Calculated properties

## Mn-Fe-Co-Pt compound MnFeCo20Pt2 in Amm2
GGA-PBEsol results
density ρ: 10.61 g cm⁻³
mean nearest-neighbour distance: 2.434 Å
a: 12.12 Å
lattice constant b: 5.047 Å
lattice parameter c: 8.594 Å
mean distance d_avg of the 12 nearest atoms from the Pt site: 2.532 Å